Relaxed structures from a DFT study of interstitial H near the interface of HfO2 on Si(001)

They can include metastable forms and reference structures, such as a clean host or a free molecule. Learned potentials proposed many of the starting structures, and made any amorphous part.

A periodic cell (H5Hf39O90Si104, charge +1), relaxed in r2SCAN:
238
Lattice="10.8885 0 0 0 10.8885 0 -0.3885 -0.5417 31.6355" pbc="T T T"
O 1.307 9.33 0.151
O 1.161 4.098 0.263
Si 7.618 8.33 0.382
Si 0.127 10.446 0.403
Si 5.334 10.649 0.426
Si 2.273 2.964 0.646
Si 7.439 3.177 0.694
Si 5.837 5.004 0.696
Si 10.854 5.171 0.656
Si 2.373 8.202 0.68
Si 9.297 9.443 1.688
Si 1.146 1.243 1.776
Si 6.528 1.316 1.792
Si 3.96 4.071 1.829
Si 9.278 4.014 1.924
Si 6.692 6.773 1.938
Si 3.901 9.473 1.892
Si 1.129 6.725 1.962
Si 7.992 -0.036 3.094
Si 2.536 -0.024 3.213
Si 5.201 2.637 3.229
Si 10.669 2.594 3.187
Si 2.578 5.397 3.231
Si 5.263 8.106 3.243
Si 10.612 8.127 3.197
Si 8.047 5.45 3.318
Si 1.181 3.999 4.529
Si 1.133 9.486 4.535
Si 6.651 9.505 4.526
Si 3.869 1.312 4.617
Si 9.312 1.274 4.559
Si 6.602 4.035 4.559
Si 3.893 6.761 4.609
Si 9.378 6.789 4.665
Si 10.68 -0.058 5.93
Si 5.281 -0.049 5.916
Si 7.97 2.667 5.912
Si 5.256 5.391 5.949
Si 10.755 5.386 5.934
Si 2.504 8.129 5.918
Si 7.977 8.158 5.945
Si 2.517 2.681 5.951
Si 1.152 1.315 7.285
Si 6.621 1.314 7.303
Si 3.889 4.039 7.318
Si 9.353 4.034 7.259
Si 1.193 6.754 7.32
Si 6.621 6.779 7.282
Si 3.897 9.481 7.26
Si 9.337 9.488 7.325
Si 2.541 -0.04 8.613
Si 10.701 2.689 8.643
Si 8.005 5.417 8.609
Si 5.246 8.124 8.637
Si 7.979 -0.037 8.683
Si 5.262 2.675 8.667
Si 2.551 5.405 8.696
Si 10.702 8.117 8.669
Si 3.873 1.307 10.009
Si 9.355 1.343 10.017
Si 1.168 4.032 10.037
Si 6.652 4.075 9.976
Si 9.343 6.743 10.025
Si 3.929 6.77 10.04
Si 1.206 9.492 9.99
Si 6.589 9.478 10.022
Si -0.134 -0.013 11.34
Si 8.013 2.747 11.348
Si 5.219 -0.044 11.382
Si 2.534 2.667 11.396
Si 5.303 5.394 11.38
Si 10.715 5.403 11.407
Si 2.559 8.147 11.37
Si 7.938 8.081 11.362
Si 6.575 1.424 12.627
Si 9.349 9.49 12.585
Si 3.932 4.028 12.724
Si 1.237 6.766 12.728
Si 1.19 1.318 12.8
Si 9.362 4.055 12.799
Si 6.619 6.725 12.812
Si 3.878 9.481 12.797
Si 7.987 0.046 13.808
Si 10.687 8.149 13.959
Si 5.268 2.696 14.135
Si 2.648 5.412 14.098
Si 5.219 8.084 14.149
Si 2.542 -0.03 14.201
Si -0.125 2.725 14.174
Si 7.995 5.371 14.209
Si 6.684 9.598 15.154
Si 9.239 1.321 15.304
Si 9.469 6.768 15.413
Si 1.119 9.419 15.434
Si 1.315 4.092 15.523
Si 3.963 1.307 15.574
Si 6.595 4.024 15.609
Si 3.922 6.724 15.647
Si 8.12 8.35 16.433
Si 10.328 -0.282 16.561
Si 0.34 5.869 16.715
Si 1.982 7.62 16.665
Si 5.563 -0.005 16.753
Si 7.687 2.3 16.791
Si 2.921 2.972 16.902
Si 5.154 5.21 17.112
O 9.18 9.494 17.207
O 6.643 1.115 17.344
O 6.983 7.657 17.328
O 4.046 4.02 17.604
O 10.588 0.439 18.025
H 8.386 2.854 17.978
O 5.015 9.906 17.974
H 2.154 8.05 18.072
O -0.011 5.418 18.228
O 2.369 2.348 18.316
O 5.75 5.767 18.539
Hf 5.986 8.018 19.027
Hf 9.221 10.249 19.309
O 7.721 8.994 19.404
Hf 0.991 1.406 19.458
O 1.68 10.313 19.542
O 3.919 7.922 19.567
Hf 3.685 10.021 19.702
O 10.57 2.848 19.794
O 8.581 6.163 19.841
O 8.084 0.922 19.898
O 4.313 1.091 19.945
O 5.968 3.033 20.035
Hf 10.118 4.869 19.964
Hf 3.923 3.201 20.142
O 10.125 8.763 20.291
Hf 6.838 4.984 20.433
O 2.477 4.587 20.459
O 5.499 9.768 20.63
O 8.503 3.792 20.657
O 10.487 0.392 20.795
Hf 6.239 0.963 20.768
O 6.528 7.156 20.755
O 4.815 5.098 21.024
O 2.071 1.986 21.074
Hf 3.326 6.649 21.104
Hf 8.403 7.864 21.17
Hf 9.218 2.032 21.384
O 0.356 5.277 21.542
Hf 0.855 9.598 21.473
O 1.513 7.664 21.551
O 2.944 10.09 21.64
O 7.674 9.877 21.878
O 7.322 1.972 22.199
O 4.013 2.944 22.203
Hf 1.689 3.825 22.275
O 4.429 7.678 22.319
O 9.149 6.344 22.414
O 6.901 4.951 22.496
O 5.259 0.516 22.637
O -0.204 2.837 22.576
Hf 3.225 0.898 22.713
Hf 5.73 9.116 22.718
O 10.188 8.732 22.834
O 3.009 5.506 22.887
Hf 0.168 6.771 22.977
Hf 4.99 4.596 23.156
O 1.052 -0.242 23.294
O 7.43 7.957 23.255
O 9.22 0.797 23.44
O 2.073 2.267 23.701
Hf 8.644 9.764 23.717
Hf 7.858 6.014 24.023
Hf 0.229 1.507 24.097
Hf 6.822 1.486 24.108
O 0.876 5.066 24.07
O 1.635 7.78 24.317
O 5.84 3.212 24.379
O 6.71 10.361 24.379
O 3.332 -0.229 24.478
O 5.774 5.967 24.546
O 5.004 8.591 24.744
O 9.953 6.661 24.84
Hf 2.608 6.076 24.927
O 3.639 4.329 24.952
Hf 1.677 9.624 25.239
O 8.539 4.418 25.278
O 5.218 1.271 25.592
O 0.284 2.893 25.564
O 8.864 9.631 25.723
O 0.796 0.454 25.826
O 7.995 1.521 25.816
Hf 10.537 4.833 25.777
O 7.694 7.063 25.85
Hf 4.802 10.252 25.891
Hf 4.419 3.013 26.115
Hf 5.72 7.264 26.093
O 3.697 6.858 26.472
O 1.443 5.715 26.552
Hf 9.455 7.797 26.57
O 0.374 8.765 26.712
O 3.068 9.523 26.784
Hf 7.838 3.269 26.932
O 5.874 3.993 27.016
O 6.252 9.193 27.064
O 2.68 2.75 27.325
Hf 8.04 -0.155 27.361
Hf 0.505 1.848 27.364
O 9.826 3.381 27.416
O 9.946 6.011 27.53
O 9.879 0.515 27.866
O 4.539 0.347 27.974
O 7.157 1.672 28.114
Hf 2.43 6.704 28.123
O 6.159 6.688 28.098
O 8.97 8.914 28.231
O 3.763 5.262 28.622
O 1.5 0.281 28.674
Hf -0.027 9.737 28.705
O 7.848 4.327 28.76
Hf 3.176 9.924 28.806
Hf 10.223 4.658 29.028
Hf 5.895 4.872 28.953
O 1.655 8.48 28.985
O 0.674 2.998 29.071
Hf 2.67 3.62 29.113
O 1.321 5.373 29.192
O 4.338 8.335 29.169
Hf 6.343 8.427 29.191
O 6.968 10.368 29.236
Hf 5.688 1.131 29.345
O 4.746 2.94 29.314
H 1.874 1.407 30.233
O 7.502 7.333 30.486
O 10.23 10.278 30.523
O 4.396 -0.134 30.624
O 2.465 2.026 30.723
O 5.398 5.109 30.848
H 7.343 2.296 30.87
O 9.81 5.12 30.901
H 2.646 6.997 31.156
O 6.033 8.933 31.568

A periodic cell (H5Hf39O90Si104, net moment 1 μB), relaxed in r2SCAN:
238
Lattice="10.8885 0 0 0 10.8885 0 -0.3885 -0.5417 31.6355" pbc="T T T"
O 1.337 9.232 0.127
O 1.293 4.277 0.224
Si 7.633 8.382 0.378
Si 0.172 10.353 0.362
Si 5.372 10.726 0.422
Si 2.418 3.108 0.506
H 10.753 1.945 0.559
Si 0.007 5.212 0.635
Si 7.471 3.183 0.735
Si 5.84 4.968 0.715
Si 2.433 8.16 0.7
Si 1.031 1.416 1.475
Si 9.326 9.453 1.705
Si 6.551 1.344 1.839
Si 9.332 4.039 1.919
Si 3.988 4.095 1.924
Si 6.686 6.802 1.889
Si 3.921 9.521 1.863
Si 1.148 6.74 1.998
Si 8.028 -0.011 3.105
Si 2.525 0.022 3.152
Si 10.727 2.636 3.19
Si 5.278 8.141 3.223
Si 10.635 8.149 3.216
Si 5.23 2.657 3.282
Si 2.598 5.428 3.28
Si 8.061 5.485 3.277
Si 1.157 9.536 4.518
Si 6.672 9.525 4.521
Si 3.861 1.319 4.607
Si 9.357 1.309 4.551
Si 1.208 4.022 4.561
Si 6.639 4.072 4.563
Si 3.916 6.812 4.618
Si 9.381 6.805 4.66
Si 5.287 -0.036 5.906
Si 10.703 -0.03 5.93
Si 8.004 2.697 5.908
Si 5.279 5.423 5.945
Si 10.76 5.407 5.939
Si 2.521 8.176 5.916
Si 7.989 8.176 5.945
Si 2.538 2.694 5.965
Si 1.167 1.335 7.295
Si 6.636 1.337 7.284
Si 3.913 4.062 7.313
Si 9.371 4.055 7.271
Si 1.205 6.785 7.309
Si 6.637 6.801 7.289
Si 3.913 9.507 7.268
Si 9.353 9.51 7.317
Si 2.554 -0.02 8.62
Si 8.016 5.434 8.613
Si 5.256 8.141 8.64
Si 7.988 -0.018 8.671
Si 5.28 2.693 8.661
Si 10.714 2.706 8.65
Si 2.561 5.426 8.683
Si 10.712 8.137 8.665
Si 3.887 1.328 10.008
Si 9.362 1.357 10.014
Si 1.182 4.052 10.034
Si 6.662 4.089 9.977
Si 3.936 6.783 10.037
Si 9.355 6.761 10.023
Si 1.215 9.507 9.99
Si 6.601 9.497 10.018
Si -0.13 -0.002 11.337
Si 8.019 2.756 11.346
Si 5.227 -0.03 11.378
Si 2.544 2.683 11.394
Si 5.307 5.403 11.377
Si 10.723 5.416 11.405
Si 7.944 8.095 11.359
Si 2.563 8.156 11.366
Si 6.581 1.433 12.625
Si 9.354 9.5 12.584
Si 3.938 4.039 12.725
Si 1.242 6.776 12.726
Si 1.194 1.33 12.793
Si 9.366 4.065 12.794
Si 6.624 6.734 12.806
Si 3.883 9.491 12.789
Si 7.987 0.051 13.806
Si 10.688 8.154 13.957
Si 5.271 2.7 14.132
Si 2.647 5.419 14.095
Si 5.219 8.089 14.142
Si 2.543 -0.025 14.191
Si -0.126 2.732 14.169
Si 7.997 5.375 14.205
Si 6.683 9.599 15.149
Si 9.239 1.325 15.301
Si 9.47 6.77 15.41
Si 1.12 9.424 15.428
Si 1.313 4.096 15.516
Si 3.963 1.308 15.564
Si 6.596 4.026 15.607
Si 3.922 6.729 15.64
Si 8.112 8.346 16.43
Si 10.326 -0.283 16.553
Si 5.553 -0.012 16.747
Si 0.339 5.871 16.717
Si 1.983 7.624 16.66
Si 7.682 2.296 16.789
Si 2.912 2.966 16.891
Si 5.143 5.207 17.102
O 9.178 9.489 17.194
O 6.636 1.11 17.328
O 6.975 7.652 17.321
O 4.03 4.022 17.571
O 10.585 0.433 18.015
H 8.382 2.841 17.978
O 5 9.893 17.956
H 2.16 8.057 18.064
O -0.015 5.419 18.227
O 2.351 2.326 18.288
O 5.733 5.761 18.529
Hf 5.97 8.003 19.027
Hf 9.223 10.235 19.3
O 7.712 8.987 19.395
Hf 0.989 1.4 19.456
O 1.666 10.296 19.531
O 3.903 7.89 19.568
Hf 3.67 10.001 19.695
O 10.569 2.843 19.779
O 8.57 6.154 19.833
O 8.081 0.904 19.872
O 4.324 1.063 19.923
O 5.969 3.016 20.018
Hf 10.107 4.863 19.965
Hf 3.935 3.171 20.192
O 10.111 8.746 20.291
Hf 6.824 4.959 20.432
O 2.475 4.558 20.474
O 8.498 3.779 20.65
O 5.483 9.727 20.612
O 6.513 7.133 20.739
O 10.481 0.38 20.777
Hf 6.242 0.898 20.762
O 4.809 5.062 21.041
O 2.08 1.969 21.063
Hf 3.332 6.618 21.126
Hf 8.38 7.854 21.161
Hf 9.205 2.013 21.375
O 0.345 5.281 21.536
Hf 0.853 9.582 21.468
O 1.516 7.649 21.567
O 2.945 10.074 21.626
O 7.621 9.905 21.872
O 7.304 1.946 22.171
O 4.044 2.883 22.229
Hf 1.659 3.812 22.276
O 4.414 7.673 22.319
O 9.135 6.352 22.401
O 6.896 4.949 22.481
O 5.242 0.474 22.633
O -0.227 2.829 22.554
Hf 3.199 0.874 22.732
Hf 5.696 9.116 22.741
O 10.179 8.74 22.836
O 3.033 5.437 22.922
Hf 0.158 6.77 22.989
Hf 5.015 4.532 23.212
O 7.415 7.97 23.234
O 1.067 -0.247 23.26
O 9.219 0.779 23.387
O 2.037 2.261 23.675
Hf 8.62 9.764 23.704
O 0.862 5.045 24.049
Hf 7.833 6.014 24.003
Hf 0.208 1.483 24.085
Hf 6.787 1.497 24.084
O 1.637 7.736 24.333
O 5.996 3.259 24.39
O 6.675 10.363 24.422
O 3.304 -0.245 24.481
O 5.722 6.003 24.5
O 4.967 8.599 24.742
O 9.932 6.66 24.824
Hf 2.618 5.996 24.937
O 3.666 4.244 25.084
O 8.547 4.426 25.199
Hf 1.665 9.585 25.251
O 0.251 2.864 25.537
O 5.129 1.349 25.58
O 8.874 9.625 25.69
O 0.729 0.402 25.794
O 7.999 1.523 25.754
Hf 10.516 4.808 25.758
O 7.648 7.048 25.827
Hf 4.791 10.286 25.883
Hf 5.672 7.264 26.086
Hf 4.382 3.001 26.407
O 1.409 5.663 26.531
O 3.66 6.839 26.477
Hf 9.403 7.773 26.554
O 0.355 8.698 26.721
Hf 7.798 3.299 26.836
O 3.062 9.499 26.776
O 5.941 4.202 26.883
O 6.236 9.211 27.035
Hf 8.014 -0.124 27.297
O 2.506 2.707 27.341
Hf 0.481 1.834 27.36
O 9.775 3.389 27.351
O 9.888 5.997 27.497
O 4.501 0.341 27.929
O 9.824 0.5 27.861
O 7.101 1.713 28.005
Hf 2.328 6.675 28.101
O 6.121 6.744 28.102
O 8.887 8.9 28.193
O 1.438 0.225 28.549
Hf -0.055 9.712 28.648
O 4.74 2.966 28.747
O 7.827 4.336 28.734
O 3.674 5.305 28.678
Hf 3.137 9.94 28.798
Hf 5.857 4.901 28.872
Hf 10.083 4.636 29.015
O 1.666 8.466 28.984
O 0.527 2.984 29.093
O 6.945 -0.428 29.178
Hf 2.5 3.639 29.151
O 1.19 5.382 29.162
O 4.411 8.475 29.249
Hf 6.39 8.492 29.165
Hf 5.642 1.181 29.269
O 7.493 7.362 30.489
O 10.214 10.116 30.488
O 4.446 -0.008 30.646
O 2.808 2.439 30.718
O 5.373 4.859 30.793
H 7.28 2.3 30.889
O 9.771 5.134 30.912
H 2.72 6.913 31.208
O 6.102 9.034 31.582

A periodic cell (H5Hf39O90Si104, net moment 1 μB), relaxed in r2SCAN:
238
Lattice="10.8885 0 0 0 10.8885 0 -0.3885 -0.5417 31.6355" pbc="T T T"
O 1.338 9.337 0.127
O 1.199 4.115 0.271
Si 7.66 8.368 0.38
Si 0.186 10.483 0.404
Si 5.383 10.699 0.437
Si 2.436 3.064 0.598
Si 7.465 3.16 0.746
Si 5.861 4.959 0.737
Si 0.018 5.191 0.689
Si 2.401 8.214 0.685
Si 1.259 1.3 1.709
Si 9.348 9.47 1.689
Si 6.558 1.318 1.856
Si 9.326 4.018 1.932
Si 6.718 6.788 1.901
Si 3.945 9.487 1.878
Si 4.008 4.109 1.95
Si 1.175 6.745 1.996
Si 8.038 -0.034 3.12
Si 2.576 -0.004 3.194
Si 10.743 2.595 3.162
Si 5.299 8.113 3.234
Si 10.644 8.146 3.21
Si 5.24 2.642 3.298
Si 2.614 5.437 3.299
Si 8.07 5.461 3.305
Si 1.211 4.006 4.548
Si 1.174 9.511 4.538
Si 6.685 9.504 4.537
Si 3.893 1.304 4.646
Si 9.374 1.291 4.558
Si 6.649 4.052 4.588
Si 3.939 6.798 4.648
Si 9.4 6.796 4.668
Si 5.311 -0.053 5.931
Si 10.717 -0.046 5.94
Si 8.025 2.676 5.92
Si 10.777 5.393 5.941
Si 2.538 8.158 5.936
Si 2.544 2.683 5.969
Si 5.292 5.406 5.97
Si 8.004 8.158 5.957
Si 1.179 1.321 7.308
Si 6.659 1.319 7.303
Si 3.92 4.045 7.33
Si 9.387 4.042 7.281
Si 1.222 6.764 7.323
Si 6.654 6.787 7.309
Si 3.929 9.492 7.289
Si 9.367 9.494 7.33
Si 2.568 -0.033 8.63
Si 8.035 5.419 8.624
Si 8.005 -0.034 8.686
Si 5.293 2.675 8.668
Si 10.726 2.693 8.66
Si 2.575 5.411 8.698
Si 5.271 8.125 8.655
Si 10.727 8.119 8.671
Si 3.9 1.313 10.019
Si 9.374 1.344 10.028
Si 1.193 4.038 10.047
Si 6.675 4.076 9.984
Si 9.372 6.747 10.037
Si 1.227 9.493 10
Si 6.614 9.484 10.033
Si 3.95 6.769 10.053
Si -0.118 -0.015 11.341
Si 5.237 -0.042 11.385
Si 2.557 2.668 11.398
Si 8.029 2.744 11.352
Si 5.321 5.388 11.382
Si 10.739 5.405 11.414
Si 2.575 8.142 11.374
Si 7.96 8.08 11.362
Si 6.587 1.424 12.632
Si 9.366 9.487 12.589
Si 3.953 4.021 12.73
Si 1.262 6.758 12.74
Si 1.206 1.317 12.798
Si 9.38 4.053 12.8
Si 6.639 6.721 12.81
Si 3.893 9.48 12.797
Si 7.997 0.04 13.793
Si 10.701 8.141 13.944
Si 5.278 2.685 14.134
Si 2.667 5.401 14.093
Si 5.232 8.074 14.138
Si 2.551 -0.034 14.192
Si -0.112 2.719 14.169
Si 8.008 5.364 14.203
Si 6.689 9.596 15.143
Si 9.241 1.315 15.29
Si 9.483 6.765 15.399
Si 1.123 9.416 15.421
Si 1.327 4.091 15.521
Si 3.969 1.298 15.575
Si 6.603 4.013 15.604
Si 3.937 6.713 15.64
Si 8.126 8.342 16.407
Si 10.33 10.599 16.534
Si 1.995 7.618 16.642
Si 5.566 -0.019 16.742
Si 0.351 5.874 16.698
Si 7.688 2.283 16.774
Si 2.927 2.967 16.894
Si 5.159 5.195 17.098
O 9.183 9.487 17.202
O 6.646 1.098 17.344
O 7.008 7.648 17.332
O 4.05 4.011 17.617
O 10.591 0.429 18.01
H 8.392 2.829 17.962
H 2.177 8.06 18.045
O 5.02 9.885 17.976
O -0.018 5.431 18.219
O 2.373 2.348 18.32
O 5.755 5.757 18.533
Hf 5.975 8.007 18.997
Hf 9.217 10.235 19.279
Hf 0.978 1.399 19.432
O 7.7 8.997 19.415
O 1.665 10.3 19.542
O 3.905 7.895 19.578
Hf 3.671 10 19.685
O 10.563 2.847 19.773
O 8.07 0.899 19.881
O 4.301 1.071 19.937
Hf 10.11 4.871 19.939
O 8.576 6.172 19.856
O 5.946 3.021 20.026
Hf 3.907 3.182 20.126
O 10.1 8.756 20.296
Hf 6.808 4.978 20.411
O 2.461 4.577 20.468
O 8.481 3.79 20.613
O 5.465 9.752 20.637
O 6.502 7.145 20.737
O 10.473 0.389 20.776
Hf 6.224 0.928 20.756
O 4.797 5.079 21.029
O 2.058 1.979 21.058
Hf 3.326 6.628 21.113
Hf 8.368 7.854 21.156
Hf 9.189 2.032 21.337
O 0.328 5.283 21.538
Hf 0.845 9.591 21.456
O 1.502 7.654 21.572
O 2.936 10.085 21.632
O 7.599 9.908 21.898
O 7.299 1.972 22.17
O 4.01 2.912 22.203
Hf 1.659 3.813 22.256
O 4.402 7.671 22.328
O 9.121 6.356 22.431
O -0.241 2.833 22.537
O 6.881 4.958 22.484
O 5.24 0.515 22.642
Hf 3.2 0.902 22.704
Hf 5.677 9.124 22.729
O 10.158 8.739 22.847
O 3.026 5.443 22.925
Hf 0.146 6.772 22.983
Hf 4.999 4.536 23.184
O 7.388 7.966 23.249
O 1.042 -0.26 23.271
O 9.181 0.786 23.41
O 2.024 2.265 23.67
Hf 8.599 9.763 23.698
Hf 0.185 1.489 24.037
Hf 7.812 6.019 24.01
Hf 6.782 1.502 24.073
O 0.861 5.054 24.061
O 1.641 7.744 24.332
O 5.94 3.244 24.386
O 6.64 10.374 24.434
O 3.304 -0.224 24.475
O 5.702 5.987 24.525
O 9.932 6.666 24.847
O 4.945 8.586 24.754
Hf 2.623 6.013 24.928
O 3.636 4.245 25.108
Hf 1.665 9.591 25.223
O 8.542 4.437 25.256
O 0.181 2.86 25.503
O 5.136 1.348 25.613
O 8.825 9.65 25.703
O 0.734 0.43 25.779
O 7.982 1.538 25.785
Hf 10.528 4.832 25.764
O 7.64 7.061 25.837
Hf 4.79 10.283 25.874
Hf 5.666 7.268 26.095
Hf 4.394 3.006 26.392
O 1.389 5.71 26.521
O 3.654 6.815 26.518
Hf 9.4 7.822 26.538
O 0.33 8.765 26.688
O 3.057 9.492 26.763
Hf 7.842 3.284 26.867
O 5.975 4.151 26.912
O 6.222 9.206 27.056
Hf 7.998 -0.122 27.322
Hf 0.488 1.789 27.278
O 2.438 2.73 27.368
O 9.87 3.428 27.416
O 9.872 6.072 27.549
O 4.493 0.328 27.947
O 9.824 0.511 27.856
O 7.121 1.727 28.069
Hf 2.319 6.631 28.112
O 6.112 6.728 28.119
O 8.901 8.923 28.215
O 1.44 0.216 28.53
O 3.69 5.291 28.727
Hf -0.071 9.722 28.688
O 4.698 2.953 28.758
O 7.86 4.364 28.763
Hf 3.128 9.909 28.774
Hf 5.849 4.899 28.889
Hf 9.957 4.73 29.032
O 1.625 8.427 28.955
O 1.191 5.196 29.071
O 6.931 -0.441 29.19
Hf 2.583 3.598 29.182
O 4.377 8.438 29.247
Hf 6.361 8.478 29.199
Hf 5.635 1.155 29.3
O 0.444 2.783 29.272
H 0.369 2.181 30.022
O 7.503 7.341 30.479
O 10.261 10.298 30.515
O 4.456 -0.031 30.654
O 2.753 2.391 30.758
O 5.399 4.829 30.799
H 7.256 2.285 30.889
O 9.845 5.175 30.945
H 2.643 6.984 31.152
O 6.103 9.003 31.552

A periodic cell (H5Hf39O90Si104, net moment 1 μB), relaxed in r2SCAN:
238
Lattice="10.8885 0 0 0 10.8885 0 -0.3885 -0.5417 31.6355" pbc="T T T"
O 1.344 9.331 0.144
O 1.219 4.153 0.237
Si 7.678 8.358 0.4
Si 0.172 10.453 0.423
Si 5.393 10.675 0.428
Si 2.39 3.034 0.544
Si 7.456 3.161 0.727
Si 5.843 4.959 0.719
Si -0.008 5.173 0.65
Si 2.403 8.199 0.69
Si 1.235 1.29 1.7
Si 9.345 9.455 1.717
Si 6.555 1.313 1.836
Si 9.321 4.003 1.922
Si 3.984 4.075 1.901
Si 6.713 6.773 1.898
Si 3.95 9.475 1.875
Si 1.151 6.727 1.971
Si 8.028 -0.036 3.121
Si 2.574 -0.008 3.179
Si 10.73 2.583 3.161
Si 5.299 8.101 3.233
Si 10.648 8.129 3.217
Si 5.229 2.635 3.272
Si 2.601 5.413 3.262
Si 8.07 5.449 3.296
Si 1.206 3.996 4.537
Si 1.177 9.503 4.531
Si 6.68 9.496 4.536
Si 3.89 1.299 4.633
Si 9.366 1.282 4.559
Si 6.64 4.041 4.573
Si 3.926 6.776 4.624
Si 9.397 6.782 4.666
Si 5.305 -0.059 5.925
Si 10.715 -0.057 5.934
Si 8.016 2.669 5.914
Si 10.774 5.38 5.936
Si 2.538 8.143 5.924
Si 2.54 2.675 5.96
Si 5.285 5.395 5.956
Si 8.002 8.149 5.953
Si 1.177 1.313 7.3
Si 6.654 1.312 7.298
Si 3.917 4.037 7.322
Si 9.382 4.032 7.275
Si 1.219 6.755 7.316
Si 6.647 6.777 7.298
Si 3.926 9.48 7.281
Si 9.367 9.485 7.326
Si 2.566 -0.043 8.623
Si 8.031 5.413 8.617
Si 5.269 8.117 8.649
Si 8.004 -0.041 8.68
Si 5.29 2.669 8.663
Si 10.723 2.684 8.654
Si 2.574 5.404 8.692
Si 10.727 8.111 8.667
Si 3.898 1.305 10.014
Si 9.373 1.337 10.024
Si 1.192 4.032 10.041
Si 6.673 4.069 9.98
Si 9.37 6.74 10.031
Si 3.948 6.762 10.048
Si 1.226 9.486 9.997
Si 6.614 9.477 10.027
Si -0.119 -0.021 11.338
Si 8.029 2.738 11.349
Si 5.238 -0.047 11.38
Si 2.556 2.662 11.393
Si 5.321 5.383 11.379
Si 10.739 5.399 11.409
Si 2.576 8.135 11.371
Si 7.961 8.075 11.358
Si 6.588 1.418 12.63
Si 9.366 9.482 12.588
Si 3.954 4.014 12.726
Si 1.263 6.752 12.737
Si 1.207 1.312 12.795
Si 9.381 4.049 12.797
Si 6.64 6.716 12.807
Si 3.896 9.475 12.794
Si 7.998 0.035 13.794
Si 10.704 8.138 13.941
Si 5.28 2.681 14.132
Si 2.668 5.395 14.09
Si 5.236 8.071 14.137
Si 2.555 -0.038 14.19
Si -0.11 2.716 14.167
Si 8.011 5.361 14.201
Si 6.691 9.593 15.147
Si 9.244 1.313 15.291
Si 9.486 6.763 15.398
Si 1.127 9.412 15.418
Si 1.33 4.085 15.521
Si 3.972 1.294 15.575
Si 6.605 4.011 15.602
Si 3.94 6.709 15.636
Si 8.134 8.343 16.409
Si 10.34 10.601 16.534
Si 1.999 7.615 16.64
Si 5.569 -0.02 16.746
Si 0.355 5.871 16.695
Si 7.691 2.282 16.773
Si 2.932 2.964 16.896
Si 5.161 5.194 17.096
O 9.192 9.488 17.203
O 6.649 1.098 17.345
O 7.021 7.651 17.341
O 4.053 4.011 17.614
O 10.607 0.431 18.011
H 8.395 2.831 17.961
H 2.185 8.056 18.043
O 5.024 9.888 17.985
O -0.012 5.429 18.216
O 2.384 2.342 18.324
O 5.757 5.759 18.531
Hf 5.979 8.01 18.999
Hf 9.23 10.239 19.278
Hf 0.991 1.4 19.44
O 7.702 9.012 19.422
O 3.91 7.897 19.587
O 1.673 10.301 19.555
Hf 3.678 10.003 19.699
O 10.58 2.851 19.788
O 8.088 0.906 19.878
Hf 10.118 4.878 19.939
O 8.585 6.181 19.856
O 4.318 1.07 19.951
O 5.958 3.025 20.026
Hf 3.922 3.179 20.143
O 10.108 8.761 20.297
Hf 6.813 4.979 20.406
O 2.469 4.571 20.481
O 8.492 3.796 20.616
O 6.508 7.146 20.732
O 5.468 9.749 20.653
O 10.485 0.392 20.784
Hf 6.247 0.913 20.76
O 4.803 5.079 21.036
O 2.075 1.979 21.069
Hf 3.342 6.63 21.127
Hf 8.372 7.863 21.153
Hf 9.205 2.038 21.343
O 0.332 5.29 21.539
Hf 0.849 9.598 21.472
O 1.512 7.663 21.584
O 2.938 10.097 21.65
O 7.593 9.94 21.911
O 7.314 1.972 22.162
O 4.035 2.905 22.221
Hf 1.659 3.819 22.262
O 4.41 7.682 22.34
O 9.128 6.37 22.428
O 6.884 4.976 22.474
O -0.229 2.827 22.557
O 5.255 0.517 22.66
Hf 3.215 0.91 22.719
O 10.157 8.75 22.841
Hf 5.677 9.139 22.75
O 3.034 5.441 22.933
Hf 0.154 6.786 22.983
Hf 5.015 4.528 23.201
O 7.389 7.985 23.243
O 1.04 -0.269 23.307
O 9.195 0.789 23.421
O 2.032 2.265 23.678
Hf 8.604 9.769 23.711
Hf 7.802 6.034 23.991
Hf 0.202 1.48 24.062
Hf 6.795 1.506 24.061
O 0.856 5.072 24.055
O 6.038 3.275 24.381
O 1.637 7.753 24.364
O 3.307 -0.224 24.494
O 5.694 6.01 24.519
O 6.654 10.381 24.463
O 9.936 6.694 24.842
O 4.947 8.613 24.779
Hf 2.622 6.004 24.934
O 3.652 4.234 25.101
O 8.527 4.461 25.204
Hf 1.674 9.609 25.26
O 0.205 2.895 25.495
O 5.118 1.386 25.604
Hf 10.494 4.848 25.745
O 8.861 9.64 25.717
O 0.764 0.451 25.84
O 7.996 1.528 25.776
O 7.636 7.069 25.83
Hf 4.796 10.314 25.898
Hf 5.661 7.277 26.101
Hf 4.329 2.999 26.443
O 1.399 5.662 26.533
O 3.646 6.841 26.505
Hf 9.395 7.785 26.542
Hf 7.749 3.32 26.806
O 0.332 8.748 26.753
O 3.051 9.536 26.816
O 5.89 4.198 26.9
O 6.267 9.242 27.054
Hf 7.994 -0.092 27.291
Hf 0.408 1.919 27.287
O 9.742 3.4 27.329
O 2.439 2.714 27.363
O 9.88 6.016 27.506
O 9.86 0.468 27.874
O 4.509 0.329 27.964
O 7.083 1.73 28.014
Hf 2.296 6.65 28.103
O 6.142 6.75 28.119
O 8.89 8.87 28.254
O 7.808 4.344 28.712
O 3.642 5.285 28.687
Hf -0.13 9.675 28.7
O 1.478 0.319 28.815
O 4.692 2.951 28.783
Hf 5.832 4.91 28.881
Hf 3.246 9.841 28.857
Hf 10.031 4.633 29.018
O 1.668 8.49 28.977
O 0.473 2.958 29.089
O 6.975 -0.411 29.195
Hf 2.458 3.624 29.184
O 1.163 5.354 29.169
Hf 6.497 8.484 29.196
Hf 5.649 1.186 29.303
O 4.483 8.427 29.264
H 1.419 0.896 29.599
O 7.578 7.352 30.502
O 10.234 10.229 30.525
O 4.443 -0.07 30.638
O 2.665 2.297 30.689
O 5.375 4.867 30.794
H 7.257 2.286 30.87
O 9.77 5.101 30.914
H 2.654 6.986 31.154
O 6.134 8.998 31.546
